{"formula": "Ho2SiO5", "sg": "P21/c", "xc": "DFT-HSE06", "remark": "4f levels left out", "theoretical least direct gap [eV]": 6.70}
{"formula": "NiKAsCl6", "sg": "P312", "xc": "DFT-HSE06", "theoretical least direct gap [eV]": 3.81}
{"formula": "ScCaS2F", "sg": "P4/nmm", "xc": "DFT-HSE06", "theoretical least direct gap [eV]": 1.09, "theoretical band gap with spin-orbit coupling [eV]": 1.02}
{"formula": "Cu2Ba2O5", "sg": "Pna21", "xc": "DFT-HSE06", "theoretical least direct gap [eV]": 2.70, "theoretical band gap with spin-orbit coupling [eV]": 2.54}
{"formula": "HfCr2CaO6", "sg": "R3", "xc": "r2SCAN+U", "theoretical least direct gap [eV]": 3.15, "theoretical band gap with spin-orbit coupling [eV]": 3.08}
{"formula": "NASICON-type MgTi4P6O24", "xc": "DFT-HSE06", "theoretical least direct gap [eV]": 4.35, "theoretical band gap with spin-orbit coupling [eV]": 4.35}
{"formula": "C8H12O6P2", "sg": "P21/c", "xc": "DFT-HSE06", "theoretical least direct gap [eV]": 5.54, "theoretical band gap with spin-orbit coupling [eV]": 5.51}
{"formula": "TiSc3Li3S8", "sg": "R-3m", "xc": "DFT-HSE06", "theoretical least direct gap [eV]": 1.87, "theoretical band gap with spin-orbit coupling [eV]": 1.83}
{"formula": "Al(C4O4)(OH)·3H2O", "sg": "P-1", "xc": "DFT-HSE06", "theoretical least direct gap [eV]": 4.47, "theoretical band gap with spin-orbit coupling [eV]": 4.45}
{"formula": "C15H14N2O4", "sg": "C2/c", "xc": "DFT-HSE06", "theoretical least direct gap [eV]": 4.67, "theoretical band gap with spin-orbit coupling [eV]": 4.67}
{"formula": "C6H6Cl2CuN4", "sg": "P-1", "xc": "DFT-HSE06", "theoretical least direct gap [eV]": 3.34}
{"formula": "CoAlCl6", "sg": "C2", "xc": "r2SCAN+U+rVV10", "theoretical least direct gap [eV]": 2.43}